{"formula": "In2Ga2As3Sb", "sg": "Cm", "xc": "PBEsol", "volume [Å³ per atom]": 27}